Crystal; Space group; Case; Method; Remark; Result
4H-SiC; P63mc; interstitial W, 4H polytype, charge 0, atom: Si with 4 C at 1.78 to 1.88 Å, 4.0 Å from the defect; r²SCAN; -; "Bader charge of Si (ground state) 2.79 e; change in the Bader charge of Si (from the perfect crystal) 0.05 e"
α-cristobalite-type SiO2(101) with a surface fluorine concentration of 4.9 × 10¹⁸ atoms m⁻²; -; "surface Si atom (bonded to F and 3 O, and to N of the adsorbate; 1.2 Å below the adsorbate-free surface's top heavy atom) beside intact adsorbed SiMe3(NMe2), surface coverage 0.61 nm⁻²"; r²SCAN on r²SCAN+rVV10 geometries; -; "Bader charge of Si (ground state) 3.23 e; Bader charge of Si (with the core hole, counting its charge) 3.36 e"
bare, unpassivated (001) surface of the C54 polymorph of TiSi2; -; "Si atom (bonded to N and 3 C; one of 2 alike) of intact adsorbed SiMe3(NHSiMe3), surface coverage 0.64 nm⁻²"; r²SCAN on r²SCAN+rVV10 geometries; "the thin slab distorts; the surface is metastable, as it has a lower form; a bond of the surface opens"; Bader charge of Si (ground state) 2.88 e
Al1 N2 Ti1; I41/amd; silicon atom occupying a titanium lattice site, ordered phase of the alloy; r²SCAN; -; "Bader charge of Si 3.11 e; magnetic moment of Si 0.01 μB; relaxation volume -3.5 Å³; shortest Si-N distance 1.92 Å"
beta-Si3N4; P63/m; C on Si's site next to O on N's site, charge -1, on the N site with 3 Si at 1.73 to 1.74 Å, atom: Si with 1 O at 1.63 Å and 3 N at 1.72 to 1.73 Å, 1.6 Å from the defect; r²SCAN; -; "Bader charge of Si (ground state) 3.12 e; change in the Bader charge of Si (from the perfect crystal) 0.04 e"
(2×1)-reconstructed Si(100) surface with each dimer atom capped by one H; -; "surface Si atom (bonded to 3 Si, and to C of the adsorbate; 0.1 Å below the adsorbate-free surface's top heavy atom) beside reacted CF2 (turned into CHF2 (with H from the slab, on Si)), surface coverage 0.85 nm⁻²"; r²SCAN on r²SCAN+rVV10 geometries; other products may be lower; "Bader charge of Si (ground state) 0.55 e; Bader charge of Si (with the core hole, counting its charge) -0.71 e"
Si2N2O; Cmc21; O on N's site next to a vacancy of N, charge 0, atom: Si with 1 O at 1.63 Å, 2 N at 1.74 to 1.76 Å and 1 Si at 2.30 Å, 2.0 Å from the defect; r²SCAN; the vacancy's electrons may be shared out unevenly; "Bader charge of Si (ground state) 2.12 e; change in the Bader charge of Si (from the perfect crystal) -1.01 e"
amorphous Al2O3 with 7.2 OH groups/nm²; -; Si atom (bonded to 2 H, and to O of the surface) of intact adsorbed SiH2, surface coverage 0.90 nm⁻²; r²SCAN on r²SCAN+rVV10 geometries; "one small patch, and a learned potential made the glass; the surface is metastable, as it has a lower form; at best metastable, as a reacted form is lower; a bond of the surface opens"; "Bader charge of Si (ground state) 1.45 e; Bader charge of Si (with the core hole, counting its charge) 1.24 e; adsorbate's gain of Bader electrons with the core hole (which overstates the charge transfer) 0.37"